DFT results

gaseous MoOCl(NH2)⁻, doublet, anion of: amidochlorooxomolybdenum / ωB97X-D3(BJ) / Hirshfeld charge of the molybdenum atom: 0.21 e / Hirshfeld charge of the oxygen atom: -0.47 e / Hirshfeld charge of the chlorine atom: -0.41 e / Hirshfeld charge on the NH2 ligand: -0.32 e / Hirshfeld spin population ρ_spin(Mo): 0.94 / Hirshfeld spin population ρ_spin(O): -0.03
gaseous MoCl5(OH)⁻, doublet, anion of: pentachloro(hydroxo)molybdenum / ωB97X-D3(BJ) / Hirshfeld charge of the molybdenum atom: 0.65 e / least positive Hirshfeld partial charge among the chlorine atoms: -0.38 e / most positive stockholder (Hirshfeld) charge of any Cl atom: -0.24 e / Hirshfeld charge of the hydroxo ligand: -0.13 e / Hirshfeld spin population ρ_spin(Mo): 0.82 / min. Hirshfeld spin on one Cl atom: -0.01
gaseous MoCl2(NMe2)⁻, quintet, anion of: dichloro(dimethylamido)molybdenum / ωB97X-D3(BJ) / Hirshfeld charge of the molybdenum atom: 0.31 e / per-atom Cl Hirshfeld charge: -0.45 e / Hirshfeld partial charge of the N(CH3)2 ligand: -0.42 e / Hirshfeld spin population ρ_spin(Mo): 3.51 / unpaired spin population on each chlorine from Hirshfeld analysis: 0.14 / sum of Hirshfeld atomic spin populations over the dimethylamido ligand: 0.21
gaseous Mo(CO)3(PH3), name: tricarbonyl(phosphine)molybdenum / ωB97X-D3(BJ) / Hirshfeld charge of the molybdenum atom: 0.33 e / Hirshfeld q_min(CO ligand): -0.19 e / most positive Hirshfeld charge on a single CO ligand: -0.12 e / total Hirshfeld charge q of the PH3 moiety: 0.16 e
gaseous Mo(NtBu)Me2⁺, doublet, cation of: (tert-butylimido)dimethylmolybdenum / ωB97X-D3(BJ) / Hirshfeld charge of the molybdenum atom: 0.90 e / Hirshfeld charge on the NtBu ligand: 0.14 e / Hirshfeld charge per methyl ligand: -0.02 e / Hirshfeld spin population ρ_spin(Mo): 1.03 / Hirshfeld spin population summed over the atoms of the tert-butylimido (NtBu) ligand: -0.09 / Hirshfeld spin population ρ_spin of each coordinated methyl group: 0.03
gaseous MoO2I2, name: diiododioxomolybdenum / ωB97X-D3(BJ) / Hirshfeld charge of the molybdenum atom: 0.75 e / per-atom O Hirshfeld charge: -0.30 e / per-atom I Hirshfeld charge: -0.08 e
gaseous MoMe6⁻, doublet, anion of: hexamethylmolybdenum / ωB97X-D3(BJ) / Hirshfeld charge of the molybdenum atom: 0.64 e / Hirshfeld charge per methyl ligand: -0.27 e / Hirshfeld spin population ρ_spin(Mo): 0.91 / Hirshfeld spin population ρ_spin of each coordinated methyl group: 0.01
gaseous MoCpBr, name: bromo(cyclopentadienyl)molybdenum / ωB97X-D3(BJ) / Hirshfeld charge of the molybdenum atom: 0.42 e / Hirshfeld charge of the cyclopentadienyl ligand: -0.15 e / Hirshfeld charge of the bromine atom: -0.27 e / Hirshfeld spin population ρ_spin(Mo): 1.75 / Hirshfeld α − β electron population of the cyclopentadienyl ligand: 0.21 / Hirshfeld spin population ρ_spin(Br): 0.04
gaseous MoHF5⁺, doublet, rearranged, cation of: pentafluorohydridomolybdenum / ωB97X-D3(BJ) / Hirshfeld charge of the molybdenum atom: 1.22 e / Hirshfeld charge of the hydrogen atom: 0.31 e / least positive Hirshfeld partial charge among the fluorine atoms: -0.14 e / most positive stockholder (Hirshfeld) charge of any F atom: -0.07 e / Hirshfeld spin population ρ_spin(Mo): 0.79 / Hirshfeld spin population ρ_spin(H): 0.00
gaseous MoCl4(OiPr)⁺, singlet, cation of: tetrachloro(isopropoxo)molybdenum / ωB97X-D3(BJ) (remark: the ion is at best metastable) / Hirshfeld charge of the molybdenum atom: 0.83 e / least positive Hirshfeld partial charge among the chlorine atoms: -0.04 e / most positive stockholder (Hirshfeld) charge of any Cl atom: 0.03 e / total Hirshfeld charge of the OCH(CH₃)₂ fragment: 0.22 e
gaseous MoCl(CO)3⁺, triplet, cation of: tricarbonylchloromolybdenum / ωB97X-D3(BJ) / Hirshfeld charge of the molybdenum atom: 0.65 e / Hirshfeld charge of the chlorine atom: -0.07 e / Hirshfeld q_min(CO ligand): 0.12 e / most positive Hirshfeld charge on a single CO ligand: 0.19 e / Hirshfeld spin population ρ_spin(Mo): 1.37 / Hirshfeld spin population ρ_spin(Cl): 0.20
gaseous Mo(NtBu)Me⁻, triplet, anion of: (tert-butylimido)(methyl)molybdenum / ωB97X-D3(BJ) / Hirshfeld charge of the molybdenum atom: -0.04 e / Hirshfeld charge on the NtBu ligand: -0.53 e / net Hirshfeld charge on the Me ligand: -0.42 e / Hirshfeld spin population ρ_spin(Mo): 2.06 / Hirshfeld spin population summed over the atoms of the tert-butylimido (NtBu) ligand: -0.08 / Hirshfeld spin population on the methyl ligand: 0.02
gaseous MoCpH(CO)2⁻, doublet, anion of: dicarbonyl(cyclopentadienyl)hydridomolybdenum / ωB97X-D3(BJ) / Hirshfeld charge of the molybdenum atom: 0.23 e / Hirshfeld charge of the cyclopentadienyl ligand: -0.37 e / Hirshfeld charge on the terminal H atom bonded to the central Mo: -0.20 e / Hirshfeld q_min(CO ligand): -0.34 e / most positive Hirshfeld charge on a single CO ligand: -0.33 e / Hirshfeld spin population ρ_spin(Mo): 0.70
gaseous Mo(EtCp)H2⁺, triplet, rearranged, cation of: (ethylcyclopentadienyl)dihydridomolybdenum / ωB97X-D3(BJ) / Hirshfeld charge of the molybdenum atom: 0.60 e / Hirshfeld spin population ρ_spin(Mo): 1.79
gaseous MoOF3, name: trifluorooxomolybdenum / ωB97X-D3(BJ) / Hirshfeld charge of the molybdenum atom: 1.05 e / Hirshfeld charge of the oxygen atom: -0.30 e / least positive Hirshfeld partial charge among the fluorine atoms: -0.25 e / most positive stockholder (Hirshfeld) charge of any F atom: -0.24 e / Hirshfeld spin population ρ_spin(Mo): 0.81 / Hirshfeld spin population ρ_spin(O): -0.01
gaseous MoO2Cl2(py)⁺, doublet, rearranged, cation of: dichlorodioxo(pyridine)molybdenum / ωB97X-D3(BJ) / Hirshfeld charge of the molybdenum atom: 0.86 e / least positive Hirshfeld partial charge among the oxygen atoms: -0.25 e / most positive stockholder (Hirshfeld) charge of any O atom: -0.20 e / least positive Hirshfeld partial charge among the chlorine atoms: -0.14 e / most positive stockholder (Hirshfeld) charge of any Cl atom: -0.08 e / Hirshfeld spin population ρ_spin(Mo): 0.80